Simulation summary

| Crystal | Space group | System | Method | Remark | Surface energy per unit area [J m-2] |
|---|---|---|---|---|---|
| Hf4NbC5 | I4/m | (100) surface, 10.8 Å film | HSE06 | doubtful: it includes the strain energy of another functional's geometry | 2.56 |
| CdGeO3 | C2/c | (001) surface, 10.5 Å film | mBEEF | doubtful: it includes the strain energy of another functional's geometry | 0.76 |
| Pb5SSe2Te2(110) surface | I4mm | film thickness 8.8 Å | r2SCAN | - | 0.22 |
| Al3CuNi3(11-20) surface | R3m | film thickness 5.3 Å | PBEsol | - | 1.61 |
| Cd4HgS4Te(100) surface | Imm2 | film thickness 8.5 Å | PBEsol | - | 0.33 |
| AuPdPtTi(100) surface | I-4m2 | film thickness 7.9 Å | PBEsol | - | 2.23 |
| LiNa3O5W(010) surface | P-1 | film thickness 11.4 Å | PET-OMAD-S (machine-learned potential) | - | 0.83 |
| MnRh4Ti5(101) surface | P4/mmm | film thickness 8.7 Å | r2SCAN | doubtful | 2.41 |
| Mo5NbTa4(110) surface | P4/mmm | film thickness 4.5 Å | vdW-DF2 | doubtful: it includes the strain energy of another functional's geometry | 2.38 |
| YAg8 | I4/mmm | (110) surface, 12.4 Å film | r2SCAN+SOC | doubtful: it includes the strain energy of another functional's geometry | 0.94 |
| CuSr2(100) surface | I4/mmm | film thickness 9.5 Å | PET-OMAD-S (machine-learned potential) | - | 0.56 |
| Au2Sn3(10-11) surface | R-3c | film thickness 5.9 Å | HSEsol+SOC | doubtful: it includes the strain energy of another functional's geometry | 0.52 |
| Pt3Sn4 | C2/m | (001) surface, 10.8 Å film | HSE12s | doubtful: it includes the strain energy of another functional's geometry | 0.90 |
| BaRuIrGe2 | I-4m2 | (100) surface, 12.8 Å film | HISS | doubtful: it includes the strain energy of another functional's geometry | 1.53 |
| Au7Ga2Zn2(010) surface | Imm2 | film thickness 18.5 Å | MACE-MPA-0 (machine-learned potential) | - | 0.48 |
| AgCl3Mg(11-20) surface | R-3 | film thickness 6.5 Å | SOGGA | doubtful: it includes the strain energy of another functional's geometry | 0.21 |